crystal, symmetry, system, functional, result
Ta₂RuCoSi₂(11-20) slab, R-3m, slab thickness = 3.9 Å, HSE06 hybrid DFT, computed bandgap energy 0.00 eV
ZrNi₄P₂, P4₂/mnm, "Hf_Zr center, 1 out of 4", r2SCAN meta-GGA, a 6.889 Å; lattice constant c 3.542 Å; average distance from the dopant site to its 18 nearest neighbors 2.918 Å; ΔV_atom/V_atom -0.266 %